First-principles data

ReW2TaS8 in P2/m, No. 10 was studied in r2SCAN+D3(BJ), where its formation energy equals -0.7 eV per atom. ScTlIn2I6 in Fm-3m, No. 225 (pressure: 8 GPa) was studied in LDA, where its volume equals 33 Å³ per atom.